[evGW0@r²SCAN] double perovskite MgLa2GeO6: theoretical width of the largest electronic gap close to EF = 7.410 eV, theoretical energy gap between occupied and unoccupied states = 7.410 eV
[DFT-PBEsol] MgCdZnSe3 (Imm2), neutral H interstitial, 30-atom cell: theoretical width of the largest electronic gap close to EF = 0.607 eV, theoretical energy gap between occupied and unoccupied states = 0.417 eV
[TASK] tetragonal scheelite BiVO4, Mn-on-vanadium substitution (Mn_V), on 1 of 4 sublattice sites: theoretical width of the largest electronic gap close to EF = 1.228 eV, theoretical energy gap between occupied and unoccupied states = 1.228 eV
[DFT-PBEsol] ZrTiI4, neutral antisite Ti on the Zr sublattice (Ti_Zr) in a sheet, simulation box of 36 atoms (remark: doubtful: the cells may be in different spin or electronic states, so their differences needn't come from the stated change): theoretical width of the largest electronic gap close to EF = 0.259 eV
[DFT-HSE06] Ga3PAsSb (P21, #4): theoretical width of the largest electronic gap close to EF = 1.030 eV, theoretical energy gap between occupied and unoccupied states = 1.030 eV
[DFT-HSE06] BeZnS2 (P-4m2, #115): theoretical width of the largest electronic gap close to EF = 4.111 eV, theoretical energy gap between occupied and unoccupied states = 4.111 eV
[DFT-HSE06] Mg3MoO6 (R3, #146), neutral Mo vacancy (V_Mo), simulation box of 70 atoms (remark: doubtful): theoretical width of the largest electronic gap close to EF = 1.941 eV
[r²SCAN0] K4Na2AsBi (P-6m2, #187): theoretical width of the largest electronic gap close to EF = 1.347 eV, theoretical energy gap between occupied and unoccupied states = 1.347 eV